At the LAK on r2SCAN geometries level, an O atom (bonded to 1 In and 3 Zn; 2.64 Å from the defect) at an O vacancy holding two H (charge +2; as one H on metal and a hydroxyl; the missing O was bonded to 2 Ga and 1 Zn; nearest metals Ga at 2.0 Å, Zn at 2.1 Å, Ga at 2.5 Å, Ga at 3.1 Å and In at 3.4 Å) in amorphous InGaZnO4 (remark: such values missed their lab check; a learned potential made the glass) shows a C_Q (e²qQ/h) of ¹⁷O of -2.82 MHz.

According to DD-r2SCAN, Ir replacing Si in alpha-quartz SiO2 (net spin 2 μB at charge +1 and 3 μB at charge 0, in a metastable form at charge +1) (remark: from an extrapolated curve; such barriers missed their lab check, and real ones can be far lower) has a classical h⁺ capture barrier (CCD curve crossing, q_initial = 0) of 0.67 eV.

According to ωB97M-V//r2SCAN+rVV10, the reaction BuPO3H2 → PC4H10O3* + H* (BuPO3H2 = butylphosphonic acid) on amorphous HfO2 surface bearing 6.7 OH groups per nm² (1.19 nm² cell) (remark: not checked against measurements; one patch of a glass that a learned potential made) has a reaction energy with the products still adsorbed, referenced to the separated reactants of -2.45 eV.